Computed values

RPBE ΔSCF on r2SCAN+rVV10 geometries predicts that a surface Ir atom (bonded to 9 Ir, and to Cl and W of the adsorbate; 1.2 Å below the adsorbate-free surface's top heavy atom) beside reacted WOCl4 (split into Cl3OW (on Ir and O) and Cl (on Ir)) on Ir(111)-(2×2) with 0.25 ML of O in fcc sites (coverage 0.98 per nm²) (remark: its lab check passed, but had no case like this; other products may be lower) has a binding energy of the Ir 4f7/2 photoemission line (zero at the Fermi level, calibrated using one measured line) of 60.46 eV and an Ir 4f7/2 chemical shift referenced to the substrate's own Ir 4f7/2 line of -0.35 eV.